Calculated properties

Compound & Symmetry & Case & Functional & Remark & Result \\
\hline
RhSi & Pnma & osmium diffusion via vacancies, substitutional on the Rh site, paired with a Rh vacancy, b < a < c setting, chemical potentials limited by the elemental phases or spontaneous vacancy formation, competing compounds neglected & RPBE on r²SCAN geometries & the same calculation in r2SCAN missed its lab check; diffusion in real samples may be far faster & Ea for diffusion, equilibrium cv, Rh-rich 5.53 eV; Ea for diffusion, equilibrium cv, Si-rich 3.95 eV \\
Mo3Al & Pm-3n & chromium diffusion via vacancies, at a Mo lattice site with a paired Mo vacancy, rich limits bounded by the pure elements or by spontaneously forming vacancies, no competing compounds included & r²SCAN & this method missed its lab check; an upper bound; diffusion in real samples may be far faster & Ea for diffusion, equilibrium cv, Mo-rich 6.51 eV; Ea for diffusion, equilibrium cv, Al-rich 6.17 eV \\
Ni3Si & Pm-3m & scandium diffusion via vacancies, from Sc_Ni plus V_Ni, ground-state pair has Sc moved to the Si sublattice, rich-limit chemical potentials from the elements or vanishing vacancy formation energy, competing compounds neglected & PBEsol on r²SCAN geometries & the same calculation in r2SCAN missed its lab check; an upper bound; diffusion in real samples may be far faster & Ea for diffusion, equilibrium cv, Ni-rich 2.53 eV; Ea for diffusion, equilibrium cv, Si-rich 1.83 eV \\
TiSi & Pnma & cobalt diffusion via vacancies, Ti-site substitution plus Ti vacancy, b < c < a cell convention, element-rich limits at the elemental phases or spontaneous vacancy onset, ignoring other compounds & RPBE on r²SCAN geometries & the same calculation in r2SCAN missed its lab check; diffusion in real samples may be far faster & Ea for diffusion, equilibrium cv, Ti-rich 5.72 eV; Ea for diffusion, equilibrium cv, Si-rich 4.24 eV \\
Zr & P63/mmc & manganese diffusion via vacancies, substitutional on the Zr site, paired with V_Zr & RPBE on r²SCAN geometries & the same calculation in r2SCAN missed its lab check on differences between solutes & activation energy for diffusion including vacancy formation, thermal equilibrium vacancies 2.91 eV; activation energy of diffusion at a fixed vacancy concentration 0.86 eV \\
Ru2Al3 & I4/mmm & gallium diffusion via vacancies, at an Al lattice site with a paired Al vacancy, rich limits bounded by the pure elements or by spontaneously forming vacancies, no competing compounds included & r²SCAN & this method missed its lab check; an upper bound; diffusion in real samples may be far faster & Ea for diffusion, equilibrium cv, Ru-rich 2.89 eV; Ea for diffusion, equilibrium cv, Al-rich 4.16 eV \\
RhAl & Pm-3m & titanium diffusion via vacancies, at a Rh lattice site with a paired Rh vacancy, rich limits bounded by the pure elements or by spontaneously forming vacancies, no competing compounds included & PBEsol on r²SCAN geometries & the same calculation in r2SCAN missed its lab check; an upper bound; diffusion in real samples may be far faster & Ea for diffusion, equilibrium cv, Rh-rich 5.41 eV; Ea for diffusion, equilibrium cv, Al-rich 3.48 eV \\
HfB2 & P6/mmm & chromium diffusion via vacancies, at a Hf lattice site with a paired Hf vacancy, rich limits bounded by the pure elements or by spontaneously forming vacancies, no competing compounds included & PBEsol on r²SCAN geometries & the same calculation in r2SCAN missed its lab check; may not be converged with the cell's size; diffusion in real samples may be far faster & Ea for diffusion, equilibrium cv, Hf-rich 10.53 eV; Ea for diffusion, equilibrium cv, B-rich 7.30 eV \\
AuAl2 & Fm-3m & Co migration by the vacancy mechanism, on Al's site, paired with a vacancy of Al, rich limits set by the pure elements or spontaneous vacancies, ignoring other compounds & r²SCAN & this method missed its lab check; diffusion in real samples may be far faster & Ea for diffusion, equilibrium cv, Au-rich 1.98 eV; Ea for diffusion, equilibrium cv, Al-rich 2.70 eV \\
HfN & Fm-3m & yttrium diffusion via vacancies, at a Hf lattice site with a paired Hf vacancy, rich limits bounded by the pure elements or by spontaneously forming vacancies, no competing compounds included & r²SCAN & this method missed its lab check; diffusion in real samples may be far faster & Ea for diffusion, equilibrium cv, Hf-rich 5.53 eV; Ea for diffusion, equilibrium cv, N-rich 4.64 eV \\
V2AlC & P63/mmc & scandium diffusion via vacancies, substitutional on the Al site, paired with V_Al & optB86b-vdW on r²SCAN geometries & the same calculation in r2SCAN missed its lab check; an upper bound; diffusion in real samples may be far faster & activation energy for diffusion including the vacancy formation energy relative to bulk aluminum 3.72 eV \\
PtAl2 & Fm-3m & gold diffusion via vacancies, at an Al lattice site with a paired Al vacancy, rich limits bounded by the pure elements or by spontaneously forming vacancies, no competing compounds included & optB86b-vdW on r²SCAN geometries & the same calculation in r2SCAN missed its lab check; an upper bound; diffusion in real samples may be far faster & Ea for diffusion, equilibrium cv, Pt-rich 1.82 eV; Ea for diffusion, equilibrium cv, Al-rich 3.15 eV \\
Re & P63/mmc & vanadium diffusion via vacancies, substitutional on the Re site, paired with V_Re & r²SCAN & this method missed its lab check on differences between solutes & activation energy for diffusion including vacancy formation, thermal equilibrium vacancies 4.58 eV; activation energy of diffusion at a fixed vacancy concentration 1.32 eV \\
Ni2Si & Pnma & tantalum diffusion via vacancies, substitutional on the Ni site, paired with a Ni vacancy, b < a < c setting, chemical potentials limited by the elemental phases or spontaneous vacancy formation, competing compounds neglected & RPBE on r²SCAN geometries & the same calculation in r2SCAN missed its lab check; diffusion in real samples may be far faster & Ea for diffusion, equilibrium cv, Ni-rich 2.49 eV; Ea for diffusion, equilibrium cv, Si-rich 1.71 eV \\
Hf & P63/mmc & iridium diffusion via vacancies, substitutional on the Hf site, paired with V_Hf & PBEsol on r²SCAN geometries & the same calculation in r2SCAN missed its lab check on differences between solutes & activation energy for diffusion including vacancy formation, thermal equilibrium vacancies 3.15 eV; activation energy of diffusion at a fixed vacancy concentration 0.80 eV \\
RuTi & Pm-3m & nickel diffusion via vacancies, at a Ru lattice site with a paired Ru vacancy, rich limits bounded by the pure elements or by spontaneously forming vacancies, no competing compounds included & r²SCAN & this method missed its lab check; an upper bound; diffusion in real samples may be far faster & Ea for diffusion, equilibrium cv, Ru-rich 6.96 eV; Ea for diffusion, equilibrium cv, Ti-rich 5.26 eV \\
ZrC & Fm-3m & iron diffusion via vacancies, at a C lattice site with a paired C vacancy, rich limits bounded by the pure elements or by spontaneously forming vacancies, no competing compounds included & PBEsol on r²SCAN geometries & the same calculation in r2SCAN missed its lab check; diffusion in real samples may be far faster & Ea for diffusion, equilibrium cv, Zr-rich 1.59 eV; Ea for diffusion, equilibrium cv, C-rich 2.56 eV \\
TiSi2 & Fddd & osmium diffusion via vacancies, substitutional on the Ti site, paired with a Ti vacancy, a < b < c setting, chemical potentials limited by the elemental phases or spontaneous vacancy formation, competing compounds neglected & r²SCAN & this method missed its lab check; diffusion in real samples may be far faster & Ea for diffusion, equilibrium cv, Ti-rich 8.25 eV; Ea for diffusion, equilibrium cv, Si-rich 6.66 eV \\
Ni2Al3 & P-3m1 & gold diffusion via vacancies, at a Ni lattice site with a paired Ni vacancy, rich limits bounded by the pure elements or by spontaneously forming vacancies, no competing compounds included & optB86b-vdW on r²SCAN geometries & the same calculation in r2SCAN missed its lab check; the whole cell distorts, so it may depend on the cell's size; an upper bound; diffusion in real samples may be far faster & Ea for diffusion, equilibrium cv, Ni-rich 4.47 eV; Ea for diffusion, equilibrium cv, Al-rich 2.93 eV \\
Ta2C & P-3m1 & niobium diffusion via vacancies, at a Ta lattice site with a paired Ta vacancy, rich limits bounded by the pure elements or by spontaneously forming vacancies, no competing compounds included & PBEsol on r²SCAN geometries & the same calculation in r2SCAN missed its lab check; diffusion in real samples may be far faster & Ea for diffusion, equilibrium cv, Ta-rich 8.79 eV; Ea for diffusion, equilibrium cv, C-rich 7.79 eV \\
Nb2N & P-31m & Na migration by the vacancy mechanism, on Nb's site, paired with a vacancy of Nb, rich limits set by the pure elements or spontaneous vacancies, ignoring other compounds & RPBE on r²SCAN geometries & the same calculation in r2SCAN missed its lab check; diffusion in real samples may be far faster & Ea for diffusion, equilibrium cv, Nb-rich 5.77 eV; Ea for diffusion, equilibrium cv, N-rich 4.55 eV \\
MoC & P-6m2 & W migration by the vacancy mechanism, on Mo's site, paired with a vacancy of Mo, rich limits set by the pure elements or spontaneous vacancies, ignoring other compounds & optB86b-vdW on r²SCAN geometries & the same calculation in r2SCAN missed its lab check; diffusion in real samples may be far faster & Ea for diffusion, equilibrium cv, Mo-rich 9.51 eV; Ea for diffusion, equilibrium cv, C-rich 9.06 eV \\
NbC & Fm-3m & K migration by the vacancy mechanism, on Nb's site, paired with a vacancy of Nb, rich limits set by the pure elements or spontaneous vacancies, ignoring other compounds & r²SCAN & this method missed its lab check; may not be converged with the cell's size; an upper bound; diffusion in real samples may be far faster & Ea for diffusion, equilibrium cv, Nb-rich 7.02 eV; Ea for diffusion, equilibrium cv, C-rich 6.95 eV \\
Ti2AlC & P63/mmc & Ga migration by the vacancy mechanism, on Al's site, paired with a vacancy of Al & r²SCAN & this method missed its lab check; diffusion in real samples may be far faster & activation energy for diffusion including the vacancy formation energy relative to bulk aluminum 3.85 eV \\